First-principles data

* MoCu2Al (P2/m): GGA-PBEsol atomic volume 13 Å^3/atom
* RbSc2Cl7 (Cmmm, #65), (001) in-plane biaxial strain of -1.5%: GGA-PBEsol atomic volume 25 Å^3/atom
* VZn2Al (C2/m, #12): r2SCAN+SOC atomic volume 14 Å^3/atom
* Sn3ZnO4 (Amm2, #38): rVV10 atomic volume 18 Å^3/atom